Within DFT (r2SCAN), the (010) facet of Y₅Ge₆ (Cmmm, #65) is found to have a surface formation energy of 0.79 J/m². The (311̄) facet of Tl₂Se₅ (C2/m, #12) was studied in DFT (r2SCAN) (remark: perhaps lowered by a distortion), where its surface formation energy equals 0.14 J/m². Within r²SCAN+U, the (101̄2) facet of CrPrTeO₆ (P3̄1c, #163) is found to have a surface formation energy of 1.24 J/m². Within r²SCAN+rVV10, the (110) facet of PdTe₅ (P2/m, #10) is found to have a surface formation energy of 0.36 J/m². Within r²SCAN+rVV10, the (11-1) surface of TeSO4 (Cc) is found to have a surface formation energy of 0.53 J/m². The (001) facet of Nb₃B₄ (Immm, #71) was studied in DFT (r2SCAN), where its surface formation energy equals 3.22 J/m². The (110) facet of AlGa₄Ir (I4/mcm, #140) was studied in DFT (r2SCAN), where its surface formation energy equals 0.97 J/m². Within DFT (r2SCAN), the (101̄1) facet of GaYTeO₆ (P3̄1c, #163) (remark: may be polar) is found to have a surface formation energy of 1.44 J/m².